amorphous In-Ga oxide (In:Ga = 1:1), O atom (neighbours Ga at 1.86 Å (which has 4 O), In at 2.12 Å (5 O), In at 2.14 Å (5 O); 2.19 Å from the defect) at an O vacancy (charge +2; the missing O was bonded to 1 In and 2 Ga; nearest metals Ga at 1.8 Å, Ga at 2.3 Å, In at 2.5 Å, In at 3.1 Å and In at 3.4 Å) / LAK on r²SCAN geometries (remark: such values missed their lab check; a learned potential made the glass) / quadrupole coupling C_Q of ¹⁷O: 4.90 MHz / field-gradient asymmetry η: 0.57
amorphous Ga-Zn-O with Ga:Zn = 1:2, O atom (bonded to 1 Ga and 2 Zn; to 2 Ga and 2 Zn without the defect; 1.92 Å from the defect) at an O vacancy (charge +2; the missing O was bonded to 1 Ga and 3 Zn; nearest metals Zn at 2.3 Å, Zn at 2.4 Å, Zn at 2.7 Å, Ga at 3.0 Å and Ga at 3.5 Å) / DFT (r2SCAN) (remark: such values missed their lab check; a learned potential made the glass) / quadrupole coupling C_Q of ¹⁷O: 4.89 MHz / field-gradient asymmetry η: 0.69
amorphous Ga-Zn-O with Ga:Zn = 5:1, O atom (bonded to 2 Ga and 1 Zn; 3.51 Å from the defect) at interstitial H (charge -1; as a hydroxyl; nearest metals Ga at 2.3 Å, Ga at 2.6 Å, Ga at 2.7 Å, Zn at 3.0 Å and Ga at 3.2 Å) / HSE06 on r²SCAN geometries (remark: such values missed their lab check; a learned potential made the glass; metals trap two of the electrons; includes a lasting rearrangement of the glass) / quadrupole coupling C_Q of ¹⁷O: 4.60 MHz
amorphous In-Zn-O with In:Zn = 1:2, O atom (neighbours Zn at 1.87 Å (which has 3 O), Zn at 1.99 Å (4 O), Zn at 2.00 Å (4 O), Zn at 2.03 Å (4 O); 2.8 Å from the defect) at an O vacancy (charge +2; the missing O was bonded to 1 In and 3 Zn; nearest metals Zn at 1.6 Å, Zn at 2.2 Å, Zn at 2.2 Å, In at 3.2 Å and In at 3.3 Å) / DFT (r2SCAN) (remark: such values missed their lab check; a learned potential made the glass; includes a lasting rearrangement of the glass) / quadrupole coupling C_Q of ¹⁷O: 2.30 MHz / field-gradient asymmetry η: 0.21
amorphous multicomponent oxide with In, Ga and Zn cations in a mole ratio of 1:1:2, O atom (bonded to 2 In and 1 Ga; 3.33 Å from the defect) at interstitial H (charge -1; as H on metal; nearest metals Zn at 1.7 Å, Zn at 1.8 Å, Zn at 2.8 Å, Zn at 3.0 Å and In at 3.0 Å) / DFT (r2SCAN) (remark: such values missed their lab check; a learned potential made the glass; usually not the lowest form at this charge) / quadrupole coupling C_Q of ¹⁷O: 4.40 MHz / field-gradient asymmetry η: 0.66
amorphous In-Zn-O with In:Zn = 1:5, O atom (bonded to 4 Zn; 3.32 Å from the defect) at interstitial H (charge -1; as H on metal; nearest metals Zn at 1.7 Å, Zn at 1.7 Å, Zn at 1.9 Å, Zn at 3.1 Å and Zn at 3.2 Å) / DFT (r2SCAN) (remark: such values missed their lab check; a learned potential made the glass; usually not the lowest form at this charge) / quadrupole coupling C_Q of ¹⁷O: 2.71 MHz / field-gradient asymmetry η: 0.69
amorphous In-Ga-O with In:Ga = 1:5, O atom (bonded to 1 In and 3 Ga; to 1 In and 2 Ga without the defect; 3.79 Å from the defect) at an O vacancy with two H 3.9 and 4.1 Å away (charge 0; as two H on metals; the missing O was bonded to 3 Ga; the metals nearest to the vacant site are Ga at 2.1 Å, Ga at 2.1 Å, Ga at 2.8 Å, Ga at 2.9 Å and Ga at 2.9 Å) / LAK on r²SCAN geometries (remark: such values missed their lab check; a learned potential made the glass; includes a lasting rearrangement of the glass) / quadrupole coupling C_Q of ¹⁷O: -2.40 MHz
amorphous In-Ga-Zn oxide (In:Ga:Zn = 5:1:6), O atom (bonded to 1 In and 3 Zn; 2.91 Å from the defect) at an O vacancy holding one H (charge -1; as H on metal; the missing O was bonded to 1 In and 2 Zn; nearest metals Zn at 1.9 Å, Zn at 2.0 Å, In at 2.4 Å, In at 2.7 Å and Zn at 2.8 Å) / HSE06 on r²SCAN geometries (remark: such values missed their lab check; a learned potential made the glass; metals trap two of the electrons, and in HSE06 such forms are almost never as stable as charge +1) / quadrupole coupling C_Q of ¹⁷O: 1.16 MHz